Zn5HgS4Se2 (space group Cm, no. 8) by PBE0 (remark: doubtful: it includes the strain energy of another functional's geometry) => E_mix (ref. Hg3S2Se and Zn3S2Se, both Cm) 3.472 meV per atom